First-principles data

Compound & Space group & Case & Functional & Lower local-mode energy ħω_⊥ of carbon transverse to the path (frozen host) [meV] & ħω of C (stiffer of two modes perpendicular to the path, fixed host) [meV] \\
\hline
MoN & #62 & interstitial C diffusion, at rest C takes a site of N and pushes that atom out, at the highest saddle for diffusion in three dimensions, C next to 2 N and 3 Mo & DFT (r2SCAN) & 51 & 137 \\